transition-state theory on rev-vdW-DF2//r²SCAN+rVV10 predicts that Mo(CO)6 adsorbed on a full inhibitor layer of 2,2,6,6-tetramethyl-3,5-heptanedione (enol) (bound by Hthd + OH* → C11H19O2* + H2O; 1.4 per nm²) on amorphous SiO2 with 4.1 OH/nm² (surface cell area 1.45 nm², p = 10 Pa) (remark: not checked against measurements; one patch of a glass that a learned potential made; the reference layer relaxed to a lower form; the slab has a lower form; with estimated vibrations) has a log10 θeq of the intact molecule at 250 °C, neglecting reactions of -9.1.